Computed values

Formula  Case  Theory  Minimum C–W separation [Å]  net atomic charge of the C solute from Bader analysis [e]  Normal expansion relative to the clean grain boundary [Å]
C at the Σ5 (001) twist grain boundary in bcc W  interstitial, 1.99 solute atoms per nm²  DFT (r2SCAN)  2.13  -1.64  0.04